Calculated properties

1. Zn2SiO4-II, vanadium on the Si site, 1 out of 4: DD-r2SCANH (remark: doubtful) computed max. energy gap near EF 4.690 eV [measured: undoped Zn2SiO4 (willemite, R-3): band gap = 5.4 eV]
2. Cu6 In1 Sn1 (11-20) surface in P-6m2, film thickness 10.9 Å: MACE-MPA-0 (machine-learned potential) surface energy per unit area 0.90 J/m²